| Crystal | Symmetry | System | Functional | Remark | ε_zz (z normal to the (0001) plane) [%] |
|---|---|---|---|---|---|
| ordered In1.5Al0.5Se3 | R3 | -1.5% biaxial strain in the (0001) plane | r2SCAN | - | 1.211 |
| TiTa4 | R-3m | -2.4% biaxial strain in the (0001) plane | r2SCAN | - | 2.494 |
| InGa4P3Sb2 | R3m | -1.5% biaxial strain in the (0001) plane | r2SCAN | - | 0.713 |
| YPdP | P6_3/mmc | +3% biaxial strain in the (0001) plane | r2SCAN | - | -2.799 |
| Mg5ZnO6 | P-3m1 | +0.75% biaxial strain in the (0001) plane | r2SCAN | - | -0.312 |
| MgAl2SnO6 | R3 | +0.5% biaxial strain in the (0001) plane | r2SCAN | - | -0.290 |
| ordered Mg0.8Zn0.2O | R-3m | -1.6% biaxial strain in the (0001) plane | r2SCAN | - | 0.701 |
| Mg3Mn3Se4Te2 | P3m1 | +1% biaxial strain in the (0001) plane | HSE06 | not the ground state | -0.836 |
| CsBrF2 | R-3m | +1.5% biaxial strain in the (0001) plane | r2SCAN | - | -0.777 |
| KCuCl2 | R-3m | -1% biaxial strain in the (0001) plane | r2SCAN | - | 0.822 |
| AlZn3 | R-3m | +3% biaxial strain in the (0001) plane | r2SCAN | doubtful: the k-mesh, or the interpolation on it, may be too coarse | -3.864 |
| rhombohedral graphite (C) | R-3m | -0.8% biaxial strain in the (0001) plane | r2SCAN+rVV10 | - | -0.207 |